Computed values

According to HSE06, scheelite LiYF4 has a net magnetization of 0.0 μ_B/atom.
At the r²SCAN level, hexagonal TbCuGe [P63mc, hexagonal] shows a compression modulus of 88 GPa.
According to PBE, monoclinic BSO4F [Cc, monoclinic] has a heat of formation of -1.7 eV per atom.
According to r²SCAN, orthorhombic LuB2O4F [Amm2, orthorhombic] has a heat of formation of -3.1 eV per atom.
At the DD-r²SCANH with spin-orbit coupling level, triclinic TlAlSi2Te6 [P1, triclinic] shows a theoretical bandgap of 2.0 eV.
According to PBE, monoclinic KHf2S4 [P2/m, monoclinic] (NSP calculation) has a D_calc of 4.82 g cm⁻³, a cohesive energy per atom of 5.30 eV per atom and a DOS at the Fermi level of 0.32 per eV per atom.
According to r²SCAN+U, monoclinic FeCl2 [C2/m, monoclinic] has a degree of spin polarisation of a current flowing in the best direction of 0.0 %, a maximum altermagnetic spin splitting of 0.00 eV and an average altermagnetic spin splitting of 0.000 eV.
At the r²SCAN level, monoclinic AgZnVO4 [Pc, monoclinic] shows a shear modulus of 13 GPa and a Young's modulus E of 36 GPa.
According to r²SCAN, EuMnSi [P63/mmc] has a net magnetization of 0.0 μ_B/atom.
At the r²SCAN+U+rVV10 level, brannerite-type CuV2O6 [C2/m, monoclinic] shows a heat of formation of -2.0 eV per atom.
At the r²SCAN+rVV10 level, orthorhombic BaCa4Sb4 [Cmce, orthorhombic] shows a net magnetization of 0.0 μ_B/atom.
At the r²SCAN level, rhombohedral AgCrS2 [R3m, rhombohedral] shows an energy lowering from the most stable collinear to a spiral spin structure of 0.0 meV per magnetic atom, a spin-spiral rotation angle per unit length of 0 ° per nm, a departure from collinearity between the closest mutually rotated neighbouring moments in the spiral of 0.00 ° and a share of the cost of twisting the spins removed by exchange frustration of 75 %.
According to HSE06, monoclinic LiAuSe4 [P21/m, monoclinic] has a theoretical bandgap of 1.0 eV.
According to PBE, hexagonal La3ScAs5 [P63/mcm, hexagonal] has a D_calc of 6.42 g cm⁻³, a cohesive energy per atom of 4.82 eV per atom and a DOS at the Fermi level of 0.29 per eV per atom.
At the LAK level, orthorhombic Cs4Ba3Mg10P10 [Amm2, orthorhombic] shows a theoretical bandgap of 0.9 eV.
At the r²SCAN+D3 level, tetragonal RbOH·2H2O [I4mm, tetragonal] shows a D_calc of 2.69 g cm⁻³ and an energy above the convex hull of competing phases of 16 meV/atom.
At the r²SCAN+U level, monoclinic KFe2Mo2O10H3 [C2/m, monoclinic] shows a V/N of 12 Å³/atom.
According to r²SCAN, ThVH4 [I41/amd] has a net magnetization of 0.3 μ_B/atom.
At the r²SCAN level, monoclinic EuSbO4 [P2/c, monoclinic] shows a maximum atomic magnetic moment μ_max of 5.93 μB.
According to r²SCAN+rVV10, orthorhombic Rb2Pd3Se4 [Fddd, orthorhombic] has a net magnetization of 0.0 μ_B/atom.
At the r²SCAN+rVV10 level, KNaNi2F6 [R32] shows a net magnetization of 0.0 μ_B/atom.
According to r²SCAN+rVV10, hexagonal Cs3Ag2SnAs3 [P-62m, hexagonal] has a V/N of 33 Å³/atom.
According to r²SCAN, hexagonal GdAuSn [P63mc, hexagonal] has a heat of formation of -0.9 eV per atom.
According to r²SCAN+rVV10, trigonal InGeTe3 [P-31m, trigonal] has a net magnetization of 0.0 μ_B/atom.
At the r²SCAN+U level, orthorhombic CoAsO4 [Imma, orthorhombic] shows a maximum atomic magnetic moment μ_max of 2.98 μB, a spontaneous magnetization of 0.00 T and a ferromagnetic stabilization energy relative to the lowest competing magnetic order of -33 meV per magnetic atom.
According to r²SCAN, orthorhombic Ba2YCuO5 [Cmcm, orthorhombic] has a D_calc of 5.78 g cm⁻³ and a cohesive energy per atom of 5.46 eV per atom.
According to r²SCAN, rhombohedral NaYTc2O6 [R3, rhombohedral] has a D_calc of 5.36 g cm⁻³, an energy above the convex hull of competing phases of 77 meV/atom and a cohesive energy per atom of 5.71 eV per atom.
According to r²SCAN, orthorhombic Y2Ni3 [Cmce, orthorhombic] has a heat of formation of -0.4 eV per atom.
According to optB86b-vdW, rhombohedral Pt2Te3 [R-3, rhombohedral] has a D_calc of 10.45 g cm⁻³, an energy above the convex hull of competing phases of 105 meV/atom and a DOS at the Fermi level of 0.55 per eV per atom.
According to r²SCAN, Mg3OsH6 [Cm] has a heat of formation of -0.3 eV per atom.
At the r²SCAN level, triclinic CsHSO4 [P1, triclinic] shows an energy above the convex hull of competing phases of 7 meV/atom.
At the r²SCAN+rVV10 level, tetragonal RbCdSb [P4/nmm, tetragonal] shows an energy liberated on incorporation of O2 of 5.24 eV per molecule and a first-step O2 uptake by mass of 5.0 %.